DFT results

C15 CaPt2 (Fd-3m), r2SCAN structure / PBEsol + Boltzmann transport with a constant mean free path (remark: the same calculation in r2SCAN missed its lab check; the mean Hall coefficient's sign depends on the scattering that is assumed) / 295 K ordinary Hall coeff. (low field, − for electrons, + for holes): -0.566 ×10⁻¹⁰ m³/C
BePd2 (I4/mmm), r²SCAN geometry / HSE06 + Boltzmann transport with a constant mean free path (remark: the same calculation in r2SCAN missed its lab check; a component's sign depends on the scattering that is assumed) / 295 K ordinary Hall coeff. (low field, B along a, − for electrons, + for holes): -0.739 ×10⁻¹⁰ m³/C / low-field ordinary Hall coefficient RH at 295 K for B ∥ c: 0.237 ×10⁻¹⁰ m³/C / direction-averaged ordinary low-field Hall coefficient RH at 295 K (negative for electrons): -0.413 ×10⁻¹⁰ m³/C
AlCLa3 (Pm-3m), r²SCAN geometry / HSE06 + Boltzmann transport with a constant mean free path (remark: the same calculation in r2SCAN missed its lab check) / 295 K ordinary Hall coeff. (low field, − for electrons, + for holes): 1.52 ×10⁻¹⁰ m³/C
CaIn4Pd (Cmcm), crystal structure from r2SCAN, cell edges a, c, b in order of increasing length / LAK + Boltzmann transport with a constant relaxation time (remark: the same calculation in r2SCAN missed its lab check on Hall coefficients for a constant mean free path) / 295 K ordinary Hall coeff. (low field, B along a, − for electrons, + for holes): 0.381 ×10⁻¹⁰ m³/C / ordinary low-field Hall coefficient RH for B ∥ b at 295 K (negative for electrons): -0.061 ×10⁻¹⁰ m³/C / low-field ordinary Hall coefficient RH at 295 K for B ∥ c: 1.86 ×10⁻¹⁰ m³/C / direction-averaged ordinary low-field Hall coefficient RH at 295 K (negative for electrons): 0.726 ×10⁻¹⁰ m³/C
B2 RuAl (Pm-3m), r2SCAN structure / PBEsol + Boltzmann transport with a constant mean free path (remark: the same calculation in r2SCAN missed its lab check) / 295 K ordinary Hall coeff. (low field, − for electrons, + for holes): 1.39 ×10⁻¹⁰ m³/C
YNi2B2 (C2/c), r2SCAN structure, axes b < c < a / r2SCAN + Boltzmann transport with a constant mean free path (remark: this method missed its lab check; the bands' parts of the mean Hall coefficient nearly cancel, so unequal scattering could change even its sign; so anisotropic that a polycrystal's value can lie far from the mean) / direction-averaged ordinary low-field Hall coefficient RH at 295 K (negative for electrons): 0.532 ×10⁻¹⁰ m³/C
AsNb3Te3 (P63/m), r²SCAN geometry / r2SCAN + SOC + Boltzmann transport with a constant relaxation time (remark: the same calculation in r2SCAN missed its lab check on Hall coefficients for a constant mean free path; so anisotropic that a polycrystal's value can lie far from the mean) / 295 K ordinary Hall coeff. (low field, B along a, − for electrons, + for holes): -29.7 ×10⁻¹⁰ m³/C / low-field ordinary Hall coefficient RH at 295 K for B ∥ c: -19.4 ×10⁻¹⁰ m³/C / direction-averaged ordinary low-field Hall coefficient RH at 295 K (negative for electrons): -26.3 ×10⁻¹⁰ m³/C
Cu5K2Te5 (Cmcm), r2SCAN-relaxed structure, a < b < c / r2SCAN + SOC + Boltzmann transport with a constant relaxation time (remark: the same calculation in r2SCAN missed its lab check on Hall coefficients for a constant mean free path; without dispersion, so weakly bound layers or chains may lie too far apart; a component's sign depends on the scattering that is assumed; may not be converged; so anisotropic that a polycrystal's value can lie far from the mean; numerically unsure, as it hardly conducts in one direction) / 295 K ordinary Hall coeff. (low field, B along a, − for electrons, + for holes): -116 ×10⁻¹⁰ m³/C / ordinary low-field Hall coefficient RH for B ∥ b at 295 K (negative for electrons): 26.6 ×10⁻¹⁰ m³/C / low-field ordinary Hall coefficient RH at 295 K for B ∥ c: 3.71 ×10⁻¹⁰ m³/C / direction-averaged ordinary low-field Hall coefficient RH at 295 K (negative for electrons): -28.6 ×10⁻¹⁰ m³/C
Br2La2P (P-3m1), r²SCAN geometry / HSE06 + Boltzmann transport with a constant relaxation time (remark: the same calculation in r2SCAN missed its lab check on Hall coefficients for a constant mean free path; without dispersion, so weakly bound layers or chains may lie too far apart; so anisotropic that a polycrystal's value can lie far from the mean; numerically unsure, as it hardly conducts in one direction) / 295 K ordinary Hall coeff. (low field, B along a, − for electrons, + for holes): -7.55 ×10⁻¹⁰ m³/C / low-field ordinary Hall coefficient RH at 295 K for B ∥ c: -7.55 ×10⁻¹⁰ m³/C / direction-averaged ordinary low-field Hall coefficient RH at 295 K (negative for electrons): -7.55 ×10⁻¹⁰ m³/C
Laves phase Cu3Mg2Si, r²SCAN geometry / LAK + Boltzmann transport with a constant mean free path (remark: the same calculation in r2SCAN missed its lab check; so anisotropic that a polycrystal's value can lie far from the mean) / 295 K ordinary Hall coeff. (low field, B along a, − for electrons, + for holes): 1.39 ×10⁻¹⁰ m³/C / low-field ordinary Hall coefficient RH at 295 K for B ∥ c: 1.38 ×10⁻¹⁰ m³/C / direction-averaged ordinary low-field Hall coefficient RH at 295 K (negative for electrons): 1.39 ×10⁻¹⁰ m³/C
Cs-I, r²SCAN geometry / r2SCAN + Boltzmann transport with a constant mean free path (remark: this method missed its lab check) / 295 K ordinary Hall coeff. (low field, − for electrons, + for holes): -7.65 ×10⁻¹⁰ m³/C
CrB-type YGe (Cmcm), r2SCAN structure, axes c < a < b / HSE06 + Boltzmann transport with a constant relaxation time (remark: the same calculation in r2SCAN missed its lab check on Hall coefficients for a constant mean free path; a component's sign depends on the scattering that is assumed; so anisotropic that a polycrystal's value can lie far from the mean) / 295 K ordinary Hall coeff. (low field, B along a, − for electrons, + for holes): 0.002 ×10⁻¹⁰ m³/C / ordinary low-field Hall coefficient RH for B ∥ b at 295 K (negative for electrons): 5.83 ×10⁻¹⁰ m³/C / low-field ordinary Hall coefficient RH at 295 K for B ∥ c: 9.17 ×10⁻¹⁰ m³/C / direction-averaged ordinary low-field Hall coefficient RH at 295 K (negative for electrons): 5.00 ×10⁻¹⁰ m³/C